formula  space group  case  functional  result
NiO2  Pnnm, no. 58  double counting: following, bands: r2scan, kelvin: 600, wavelength: 633  r2SCAN+DMFT at 600 K with no U on the anions  paramagnetic band gap in the DMFT optical calculation 2.3 eV; DMFT reflectance at 633 nm 12 %; optical absorption coefficient α at λ = 633 nm (DMFT) 0.0 per μm; photon energy at which an insulator's DMFT absorption coefficient reaches 5 μm⁻¹ 3.0 eV; solar-weighted absorptance of a 200 nm layer from dynamical mean-field theory 8 %
Cr3O5  C2/c, no. 15  double counting: following, bands: r2scan, kelvin: 600, wavelength: 633  r2SCAN+DMFT at 600 K with no U on the anions  paramagnetic band gap in the DMFT optical calculation 0.0 eV; DMFT reflectance at 633 nm 20 %; optical absorption coefficient α at λ = 633 nm (DMFT) 13.4 per μm; ratio of DMFT to DFT optical spectral weight up to 0.5 eV 14 %; DMFT solar absorptance of a flat metal surface 77 %; daylight transmittance of a 10 nm film of the metal from dynamical mean-field theory 69 %